Computed values

| formula | symmetry | theory | theoretical band gap [eV] |
|---|---|---|---|
| Ge2 Ni1 Pt1 Sc1 | #119 | OFR2 | 0.00 |